Simulation summary

formula & space group & method & result \\
\hline
Ca3Pd4Sn4 & I-43m & r2SCAN meta-GGA & electron occupation of the 4d subshell per palladium atom 9.4; palladium 4d band centre (filled states only, Fermi level at zero) -3.44 eV; electron occupation of the 5s subshell per tin atom 1.6; tin 5s band centre (filled states only, Fermi level at zero) -7.66 eV; electron occupation of the 5p subshell per tin atom 3.2; tin 5p band centre (filled states only, Fermi level at zero) -2.63 eV \\
cubic IrNb$_6$Ni & No. 200 & r2SCAN meta-GGA & electron occupation of the 4d subshell per niobium atom 4.2; niobium 4d band centre (filled states only, Fermi level at zero) -2.27 eV; electron occupation of the 3d subshell per nickel atom 8.7; nickel 3d band centre (filled states only, Fermi level at zero) -2.11 eV; electron occupation of the 5d subshell per iridium atom 7.8; iridium 5d band centre (filled states only, Fermi level at zero) -3.62 eV \\